DFT results

## Pb6SSeTe4 (P1, triclinic), neutral native S interstitial (S_{i}), 36-atom cell
M08-SO results
computed widest gap near the Fermi level: 2.772 eV
computed gap between filled and empty levels: 2.772 eV

## Nb3Se4 (0001) surface (P6_3/m, hexagonal), 3.4 Å film
vdW-DF-C09 results
density of states within about 0.2 eV of the Fermi level: 0.871 states/eV per atom

## Ba4PtO6 (R-3c, rhombohedral), Rh-for-Pt substitution (Rh_{Pt}), 1 in 4
HSE06 results
computed widest gap near the Fermi level: 1.816 eV
computed gap between filled and empty levels: 1.484 eV
net spin moment of the cell: 1 μB
largest spin moment on one atom: 0.709 μB

## Al3GaSe4TeS (Pm, monoclinic)
PET-OMat-S+D3(BJ) (machine-learned potential) results
transverse speed of sound in a polycrystal: 2.236 km/s
elastic Debye temperature: 245.1 K

## Mg3Y3CuSi2 (P-62m, hexagonal), neutral antisite Mg on the Si sublattice (Mg_{Si}), 27-atom cell, from the pure elements
HSE06 results
remark: doubtful: it includes the strain energy of another functional's geometry
formation energy: 2.70 eV

## Ta4ZnGaC2 (P-6m2, hexagonal)
TM results
density of states within about 0.4 eV of the Fermi level: 0.365 states/eV per atom

## SrCa2Al (P4mm, tetragonal)
r2SCAN+rVV10 results
volume: 36.4 Å³/atom

## Ca2ZnNAs (P21/m), (010) surface, 3.8 Å film
PBEsol results
surface energy: 0.91 J/m2

## Co2Al3 (I4/mmm), neutral Co vacancy, 25-atom cell, Al-rich
r²SCAN results
formation energy: 0.09 eV

## Co2AuSe4 (I4_1/amd, tetragonal), neutral B interstitial (B_{i}), 28-atom cell
HSEsol results
density of states within about 0.4 eV of the Fermi level: 0.186 states/eV per atom

## ScPtCu (100) surface (I4mm, tetragonal), 5.0 Å film
WC results
computed band gap: 0.00 eV

## CdAs2 (I4122), Na substituting for Cd, 1 in 8
LDA results
remark: doubtful: it includes the strain energy of another functional's geometry
substitution energy: 0.08 eV

## TiNb2Mo3 (010) surface (Amm2, orthorhombic), 11.4 Å film
r²SCAN results
mean distance to the nearest neighbour: 2.699 Å
distance between the film's outermost nuclei: 9.209 Å
shortest distance between two atoms: 2.654 Å

## U4B3C5 (Pmm2, orthorhombic)
r²SCAN results
lattice constant a: 3.233 Å
lattice constant b: 3.645 Å
lattice constant c: 11.80 Å
density: 12.47 g/cm³
mean distance to the nearest neighbour: 1.813 Å
mean distance from U to its 11 nearest neighbours: 2.590 Å

## YTlGeBr6 (11-20) surface (P312, trigonal), 7.2 Å film
r²SCAN results
electron affinity: 3.22 eV

## In5Al3P5As3 (P3m1, trigonal), Se-for-As substitution (Se_{As}) (site 1 of 3), 1 in 9
r²SCAN results
substitution energy: 0.38 eV

## CaGaI3 (C2/m), (110) surface, 12.9 Å film
r²SCAN results
surface energy: 0.17 J/m2

## ScZn2Ga (P4/mmm, tetragonal), Sn-for-Ga substitution (Sn_{Ga}), 1 in 8
r2SCAN+SOC results
density of states within about 0.4 eV of the Fermi level: 0.477 states/eV per atom

## alpha-V2O5 (Pmmn), P substituting for O (2-fold site), 1 in 20
PBEsol+DMFT results
largest lasting moment of a d shell in the paramagnet: 0.233 μB
largest instantaneous moment of a d shell: 1.516 μB

## YAlN2 (P-4m2, tetragonal), neutral antisite Y on the Al sublattice (Y_{Al}), 32-atom cell, from the pure elements
LDA results
remark: doubtful: it includes the strain energy of another functional's geometry
formation energy: -1.00 eV

## TiNiAl2 (P3m1, trigonal)
HSE06 results
remark: doubtful: it includes the strain energy of another functional's geometry
formation energy: -0.20 eV/atom

## Au3SnSb2 (I4/mmm, tetragonal), Bi-for-Sn substitution (Bi_{Sn}), 1 in 5
BEEF-vdW results
density of states within about 0.4 eV of the Fermi level: 0.425 states/eV per atom

## A15 Ta3Au (Pm-3n, cubic), Pt-for-Au substitution (Pt_{Au}), 1 in 8
PET-OMat-S (machine-learned potential) results
substitution energy: -1.53 eV

## Ta2WMoSe8 (P-6m2, hexagonal), Cl-for-Se substitution (Cl_{Se}) (site 2 of 4), 1 in 32
rMS-RPBEl results
density of states within about 0.4 eV of the Fermi level: 0.381 states/eV per atom